{"formula": "AlMn", "sg": "Pm-3m, no. 221", "xc": "PBEsol", "electronic density of states near the Fermi level (within about 0.4 eV) [states/eV per atom]": 0.975, "degree of spin polarisation around EF [%]": -76.44, "highest spin moment of any atom [μB]": 1.847, "observed": "AlMn (τ, P4/mmm): ordered moment 1.94 μB (for Mn)"}
{"formula": "Al4Ca2CuPd", "sg": "Amm2, no. 38", "xc": "PBEsol", "calculated E_gap [eV]": 0.00}
{"formula": "Al3As8B4In", "sg": "Cm, no. 8", "case": "Sb atom occupying an As lattice site (site 6 of 8), 1 in 24", "xc": "r2SCAN", "electronic density of states near the Fermi level (within about 0.4 eV) [states/eV per atom]": 0.049}
{"formula": "AsSn3Te2(001) surface", "sg": "C2/m, no. 12", "case": "19.7 Å film", "xc": "PBEsol", "electronic density of states near the Fermi level (within about 0.2 eV) [states/eV per atom]": 0.421}
{"formula": "TaNbMoAl9", "sg": "Fmm2", "case": "neutral Al vacancy (next to 8 Al, 2 Mo and 2 Ta), 36-atom cell, from the pure elements", "xc": "SOGGA", "remark": "doubtful: it includes the strain energy of another functional's geometry", "defect formation enthalpy ΔHf [eV]": 1.60}
{"formula": "GeTe", "case": "(100)-oriented film, about 12 Å thick", "xc": "PBEsol", "IP [eV]": 4.22}
{"formula": "Sc2HfN3", "sg": "P-3m1", "case": "C substituting for N (next to 3 Hf and 3 Sc), 1 in 12", "xc": "r²SCAN+SOC", "electronic density of states near the Fermi level (within about 0.4 eV) [states/eV per atom]": 0.155}
{"formula": "Mg2Pd3Sb", "sg": "P-3m1", "xc": "r2SCAN", "ΔEf [eV atom⁻¹]": -0.65}